AgAlGeSe4 [I-4, tetragonal] was studied in HSE, where its mean electron effective mass equals 0.21 m_e.
C4H20Cl6Ir2O6 [P-1] (+1.5% uniaxial strain along [100]) was studied in r2SCAN+rVV10+SOC (remark: doubtful), where its mean electron effective mass equals 4.14 m_e.
Within rVV10, C7H6FN3O4S2 [P1] (+2.4% biaxial strain in the (001) plane, other dimensions held) (remark: doubtful) is found to have a mean electron effective mass of 7.32 m_e.
PbMg2Cl6 [P-31m] was studied in r²SCAN, where its mean electron effective mass equals 0.89 m_e.
the calcium hafnium oxide Ca2HfO4 [I4/mmm, tetragonal] was studied in GGA-PBEsol, where its mean electron effective mass equals 0.51 m_e.
Within DFT-LDA, C10H4F2O2Se [Pnma, orthorhombic] is found to have a mean electron effective mass of 2.87 m_e.
C2H4N4 [P21/c] (at 0.5 GPa) was studied in r2SCAN+D3(BJ), where its mean electron effective mass equals 1.23 m_e.
Within SCC-DFTB+LJ (tight binding), C18H12N4 [P-1] (at 2 GPa) (remark: doubtful) is found to have a mean electron effective mass of 2.85 m_e.
the calcium bismuth tin oxide CaBi2SnO6 [P-6m2, hexagonal] was studied in r²SCAN, where its mean electron effective mass equals 0.87 m_e.
Within r²SCAN, Ag3AsSe3 [R3c, rhombohedral] is found to have a mean electron effective mass of 0.38 m_e.
Within GGA-PBEsol, the rubidium silver arsenide Rb5AgAs2 [R-3m, rhombohedral] is found to have a mean electron effective mass of 0.17 m_e.
Within PBEsol+D3, C5H5BrClN [Pca2_1, orthorhombic] (remark: doubtful) is found to have a mean electron effective mass of 4.93 m_e.
Within r²SCAN, Mg8TiSi3S16 [Pm, monoclinic] is found to have a mean electron effective mass of 2.91 m_e.
intermetallic KBaBi [P-62m, hexagonal] was studied in GGA-PBEsol (remark: doubtful: the gap is so narrow that the bands may be inverted), where its mean electron effective mass equals 0.08 m_e.
Within GGA-PBEsol, MgCdSSe [R3m] is found to have a mean electron effective mass of 0.15 m_e.
Within SCAN, the gold aluminum titanium selenide AuAlTiSe4 [I-4, tetragonal] is found to have a mean electron effective mass of 0.56 m_e.
the zirconium tin platinum sulfide ZrSn2PtS8 [P3m1, trigonal] was studied in rev-vdW-DF2, where its mean electron effective mass equals 0.60 m_e.
Within GGA-PBEsol, B2PAs [R3m, rhombohedral] ((10-10) biaxial strain, ε = +1.2%) is found to have a mean electron effective mass of 0.30 m_e.
Within r²SCAN, the bismuth niobium oxide BiNbO4 [Cmc2_1, orthorhombic] is found to have a mean electron effective mass of 0.90 m_e.
Si2PN3 [P2_1, monoclinic] was studied in revTPSS, where its mean electron effective mass equals 0.53 m_e.
the rubidium thallium arsenide Rb2TlAs [Amm2, orthorhombic] was studied in v2-sregTM (remark: doubtful), where its mean electron effective mass equals 0.86 m_e.
Within HSE06+D3, Ga6Al2Se5S3 [P3m1, trigonal] is found to have a mean electron effective mass of 0.66 m_e.
the sodium aluminum selenide NaAlSe2 [I-42d, tetragonal] (+1.6% [110] uniaxial strain, lateral dimensions fixed) was studied in r²SCAN, where its mean electron effective mass equals 0.24 m_e.
Within r²SCAN, ZnSnAsP [I2_12_12_1, orthorhombic] (under uniaxial strain of +1.2% in the [100] direction) is found to have a mean electron effective mass of 0.06 m_e.